Q: What does rev-vdW-DF2 give for cyclo[C(CH<sub>3</sub>)(O)CHCHCHCHCH](ads) → CH<sub>3</sub>C(O)CHCHCHCHCH(ads) on Mo(110) (remark: not checked against measurements)?
A: The Δ<sub>r</sub>E for separately adsorbed species is -0.46 eV.

Q: What does DFT-r2SCAN give for the point defect Sb<sub>B</sub> in c-BP (zero net charge) (remark: rough, as its electronic state depends on the k-points)?
A: The on-site force constant of Sb along the softest direction is 19.7 eV/Å², the intermediate principal on-site spring constant k<sub>mid</sub> of antimony is 20.6 eV/Å² and the on-site force constant of Sb along the stiffest direction is 20.6 eV/Å².